Calculated properties

Crystal, Symmetry, Method, Result
Mg₂Ag₈Al, #71, DFT (r2SCAN), average QTAIM charge of Mg 1.57 e; average QTAIM charge of Ag -0.56 e; average QTAIM charge of Al 1.36 e
La₇Pt₂Au₂, #44, DFT (r2SCAN), average QTAIM charge of La 1.13 e; average QTAIM charge of Pt -2.04 e; average QTAIM charge of Au -1.93 e
CaPdGa, #57, DFT (r2SCAN), average QTAIM charge of Ca 1.35 e; average QTAIM charge of Pd -1.22 e; average QTAIM charge of Ga -0.13 e
Fe₂Pt₈Cu, #12, DFT (r2SCAN), average QTAIM charge of Fe 0.97 e; average QTAIM charge of Pt -0.30 e; average QTAIM charge of Cu 0.46 e
Mg₂Ir₃Zn₆, #12, DFT (r2SCAN), average QTAIM charge of Mg 1.60 e; average QTAIM charge of Ir -1.42 e; average QTAIM charge of Zn 0.17 e
YNiGa₅, #123, DFT (r2SCAN), average QTAIM charge of Y 1.49 e; average QTAIM charge of Ni -0.57 e; average QTAIM charge of Ga -0.18 e
SrEr₂O₄, #62, DFT (r2SCAN), average QTAIM charge of Sr 1.57 e; average QTAIM charge of Er 2.14 e; average QTAIM charge of O -1.46 e
VCrRhIr, #47, DFT (r2SCAN), average QTAIM charge of V 1.19 e; average QTAIM charge of Cr 0.86 e; average QTAIM charge of Rh -0.80 e; average QTAIM charge of Ir -1.25 e